{"compound": "the reaction Ni(EtCp)2* → Ni(EtCp)* + (EtCp)* on Ni/Si-terminated NiSi(111) precovered with 2.6 Si per nm²", "system": "1.54 nm² cell", "method": "rev-vdW-DF2", "remark": "DFT didn't follow the whole path", "Ni-C distance in the transition state (breaking bond) [Å]": 2.07, "magnitude of the transition state's imaginary frequency (rigid slab) [cm-1]": 111, "net Bader charge on the adsorbate in the transition state [e]": -0.90, "zero-point correction to the forward barrier [eV]": -0.10}
{"compound": "reaction Ni(acac)* → Ni* + acac* on Si-terminated NiSi2(111)", "system": "acac: acetylacetonate", "method": "rev-vdW-DF2", "Ni-C distance in the transition state (breaking bond) [Å]": 2.97, "magnitude of the transition state's imaginary frequency (rigid slab) [cm-1]": 35, "net Bader charge on the adsorbate in the transition state [e]": -1.54}